Calculated properties

Crystal; Space group; System; Theory; Remark; Result
cubic ordered Sr0.25Ca0.75O; Pm-3m, cubic; Rb at the Sr position (RbSr), 1 in 8; r2SCAN; -; "calculated widest gap near the Fermi level 3.524 eV; calculated gap between filled and empty levels 0.000 eV"
cubic Ba2ZnIn; Fm-3m, cubic; (1 1 0) facet, 5.8 Å film; r2SCAN; -; work function 2.46 eV
orthorhombic BaAg; Pnma, orthorhombic; -; LDA; doubtful: it includes the strain energy of another functional's geometry; formation energy -0.21 eV/atom
trigonal SrMgZn2Ge2; P-3m1, trigonal; (11-20) facet, 8.6 Å film; r2SCAN; -; ionization energy 3.33 eV